Compound & Symmetry & System & Functional & Remark & Result \\
\hline
the reaction CCHC(O)O* → CHC* + CO2* on Pt(111) & - & - & r2SCAN+rVV10//rev-vdW-DF2 & not checked against measurements & reaction energy with each species adsorbed separately 0.21 eV \\
diamond-cubic germanium & Fd-3m, no. 227 & defect pair of a substitutional Si impurity and a substitutional Si impurity, at the measured lattice, charge 0, atom: Ge with 1 Si at 2.41 Å and 3 Ge at 2.45 to 2.46 Å, 2.4 Å from the defect & r2SCAN & - & net Bader charge on Ge in the ground state -0.09 e; Ge Bader charge variation ΔQ with respect to the perfect lattice -0.09 e \\
bare β-Ga2O3(010) & - & surface Ga atom (bonded to 5 O; 1.8 Å below the adsorbate-free surface's top heavy atom) beside reacted WF6 (split into F5W (on Ga and O) and F (on Ga)), coverage 0.73 per nm² & r2SCAN+rVV10 & the surface is metastable, as it has a lower form; other products may be lower & shortest Ga–O bond length 1.86 Å; longest Ga–O bond 2.00 Å \\
amorphous In-Ga-Zn oxide (In:Ga:Zn = 4:1:1) & - & In atom (bonded to 6 O; to 7 O without the defect; 2.30 Å from the defect) at an O vacancy (charge +2; the missing O was bonded to 2 In and 1 Ga; nearest metals Ga at 2.2 Å, In at 2.3 Å, In at 2.4 Å, Zn at 3.0 Å and In at 3.0 Å) & HSE06 on r2SCAN geometries & such values missed their lab check, which had only other elements; a learned potential made the glass; includes a lasting rearrangement of the glass & ¹¹⁵In quadrupolar coupling constant C_Q -137 MHz \\
α-cristobalite SiO2(101) surface with 4.9 single silanol groups/nm² & - & reaction O-InMe2* + H → O-InMe* + CH4 (ligand's removal by a hydrogen atom; following O-H* + InMe3 → O-InMe2* + CH4; the grafted In is bonded to one O and one OH of the surface), lateral cell size 1.63 nm² & rev-vdW-DF2//r2SCAN+rVV10 & not checked against measurements; an electron probably moves, or a bond changes, on adsorption; the surface has already gained unpaired spins & ΔE_ads of the pre-reaction complex (negative when bound) -0.44 eV \\
surface I-transfer reaction between Al(CH3CH(CH2)CH3)3* and CuI* yielding Al(CH3CH(CH2)CH3)3I* and Cu* on Al/Cu-terminated η2-CuAl(001) (b < c < a) & - & - & optB88-vdW//rev-vdW-DF2 & this method puts whole depositions too far uphill; a pose with a barely broken bond is lower & reaction energy with each species adsorbed separately 0.54 eV \\
Si0.5Ge0.5(100) p(2×2), clean, with buckled (asymmetric) dimers & - & etch step (*Ge)2(*SiF)GeF → (*Ge)2GeF2 + *Si (F moving from its neighbour; once the site has reacted with 1 F2), 1.22 nm² slab model & HSE06-D3(BJ)//r2SCAN+rVV10 & not checked against measurements; one random arrangement of the alloy & reaction energy 2.44 eV; reaction energy (to the product, at the best site found) 2.32 eV \\
[VO(H2PO4)(H3PO4)(OH)(H2O)2]⁺(aq) & - & distorted octahedral, singlet, ligand bound by 2 phosphoryl O, protonated at phosphoryl O ×5; ligand, in any protonation state: phosphate & B3LYP-D4/C-PCM with no outer waters & - & shortest V–O(phosphoryl) bond length 1.904 Å; longest V–O bond to the ligand's phosphoryl groups 1.926 Å; V–oxo bond length 1.555 Å; V–O_OH distance 1.769 Å; minimum V–O(H2O) bond distance 2.082 Å; length of the longest vanadium–water bond 2.482 Å \\
wurtzite gallium(III) nitride & P63mc, no. 186 & defect pair of As incorporated on the N sublattice and a Li interstitial defect, charge +1, atom: Ga with 3 N at 1.89 to 1.99 Å, 1 As at 2.28 Å and 1 Li at 2.36 Å, 2.3 Å from the defect & r2SCAN ΔSCF & such values missed their lab check, which had only other elements & Ga 2p XPS chemical shift relative to the defect-free host 0.50 eV; initial-state contribution to the Ga 2p core-level shift relative to the perfect crystal 0.79 eV; final-state contribution to the Ga 2p core-level shift relative to the perfect crystal -0.29 eV \\
diffusion of the interstitial C along the coincidence interface of tetragonal MoSi2(110) with Si-terminated 3C-SiC(111) & - & domain-matched at 4:9 surface unit cells, 0.1° twist, SiC carrying strains of -2% and -2.3% & r2SCAN & this method missed its lab check; an idealized interface & segregation energy relative to the same defect in bulk MoSi2 (negative = favourable) -4.67 eV \\
amorphous indium-zinc oxide (1:1 In:Zn) & - & O atom (bonded to 2 In and 2 Zn; to 1 In and 2 Zn without the defect; 3.32 Å from the defect) at interstitial H (charge -1; as a hydroxyl; nearest metals Zn at 2.4 Å, Zn at 2.5 Å, Zn at 2.8 Å, Zn at 2.8 Å and Zn at 2.8 Å) & r2SCAN & not checked against measurements; a learned potential made the glass; it may ionize in a larger cell; metals trap two of the electrons, and in HSE06 such forms are almost never as stable as charge +1; without the cell's charged background, about 0.2 eV higher per unit of positive charge; with the core hole its sign may differ & initial-state contribution to the O 1s binding energy shift from the average over O atoms in the defect-free film 0.09 eV; initial-state O 1s core-level shift (CLS) from the same atom's binding energy in the pristine structure 0.14 eV \\
gaseous ZrFCl2 & - & name: dichlorofluorozirconium & binary-encounter-Bethe (BEB) theory on G0W0 levels//ωB97X-D3(BJ) & not checked against measurements & total ionisation cross section σ_ion for 10 eV electrons 0.207 Å²; total ionisation cross section σ_ion for 12 eV electrons 0.419 Å²; total ionisation cross section σ_ion for 15 eV electrons 1.90 Å²; total ionisation cross section σ_ion for 20 eV electrons 4.83 Å²; total ionisation cross section σ_ion for 30 eV electrons 8.59 Å²; total ionisation cross section σ_ion for 50 eV electrons 11.6 Å² \\